DFT results

Calculations on a substitutional C impurity at the O site in beta-gallium sesquioxide [C2/m] (on the 4i site with 3 Ga neighbours at a mean 1.87 Å) with HSE06 hybrid DFT yield a d_min(C–O), q = +6 of 1.25 Å and a Δr(C) from the lattice site, q = +6 of 1.56 Å.